DFT results

## hcp Lu
DFT (LDA) results
spin moment of Lu: 0.00 μB